We ran r2SCAN meta-GGA on the (100) surface plane of monoclinic Zr$_4$Ni$_2$In$_5$ in P2/m (without spin polarization) and found that its work function is 4.40 eV.

When the (120) surface plane of tetragonal Zr$_{19}$N$_{20}$ in I4/m is calculated with r2SCAN meta-GGA, the work function is 2.18 eV.

When the (101) surface plane of tetragonal CaPd$_6$Ag in P4/mmm is calculated with r2SCAN+rVV10, the work function is 4.32 eV.

We ran r2SCAN meta-GGA on the (0001) surface plane of hexagonal SrZr$_2$N$_3$ in P6$_3$/mmc and found that its work function is 3.23 eV.

When the (112) surface plane of tetragonal Lu$_5$Pd$_2$Cu in I4/mcm is calculated with r2SCAN meta-GGA, the work function is 3.06 eV.

We ran r2SCAN meta-GGA on the (0001) surface plane of rhombohedral Ta$_8$Nb$_4$N$_{11}$ in R$\bar{3}$m and found that its work function is 4.91 eV.

We ran r2SCAN meta-GGA on the (210) surface plane of orthorhombic Ni$_4$GeP in Pnma (without spin polarization) and found that its work function is 4.88 eV.

When the (001) surface plane of orthorhombic Re$_7$MnB$_{16}$ in Pmma (without spin polarization) is calculated with r2SCAN meta-GGA, the work function is 4.41 eV.

When the (001) surface of BaIrZn2 in Cmcm is calculated with r2SCAN meta-GGA, the work function is 3.52 eV.

When the (110) surface of Co2MoAl in Fm-3m is calculated with r2SCAN meta-GGA, the work function is 4.83 eV.

We ran r2SCAN meta-GGA on the (01$\bar{1}$2) surface plane of rhombohedral Sc$_2$WAl$_3$ in R$\bar{3}$m and found that its work function is 3.88 eV.

When the (11$\bar{2}$3) surface plane of rhombohedral Y$_2$OsIr$_3$ in R$\bar{3}$m is calculated with r2SCAN meta-GGA, the work function is 3.95 eV.

We ran r2SCAN+D4 on the (021) surface plane of monoclinic Au$_5$Bi$_2$Sb$_4$ in C2/c and found that its work function is 4.46 eV.

We ran r2SCAN meta-GGA on the (110) surface plane of triclinic Rh$_5$Bi$_8$ in P$\bar{1}$ and found that its work function is 4.10 eV.

We ran r2SCAN meta-GGA on the (101) surface plane of tetragonal LaMg$_8$ in I4/mmm and found that its work function is 3.65 eV.

When the (0001) surface plane of rhombohedral CsSc$_2$PaS$_4$ in R$\bar{3}$m is calculated with r2SCAN meta-GGA, the work function is 1.87 eV.

When the (10$\bar{1}$1) surface plane of trigonal Ti$_2$TaO$_2$N in P3$_1$21 is calculated with r2SCAN meta-GGA, the work function is 3.71 eV.

When the (40$\bar{1}$) surface plane of monoclinic Pt$_2$Cu in C2/m is calculated with r2SCAN+rVV10, the work function is 5.35 eV.

When the (102) surface plane of tetragonal Rh$_2$TiGe in I4/mmm is calculated with r2SCAN meta-GGA, the work function is 3.91 eV.

We ran r2SCAN meta-GGA on the (10$\bar{1}$4) surface plane of rhombohedral Ti$_3$W$_{10}$C$_{13}$ in R$\bar{3}$m and found that its work function is 4.51 eV.

We ran r2SCAN meta-GGA on the (001) surface of SrRu3O6 in C2/m and found that its work function is 1.21 eV.

We ran r2SCAN meta-GGA on the (001) surface plane of monoclinic TiPdAg$_2$ in P2/m and found that its work function is 4.37 eV.

We ran r2SCAN+rVV10 on the (100) surface plane of alpha-Rh$_2$As and found that its work function is 4.87 eV.

When the (01$\bar{1}$3) surface plane of trigonal LiSn$_2$Te$_3$ in P$\bar{3}$m1 is calculated with r2SCAN+rVV10, the work function is 4.64 eV.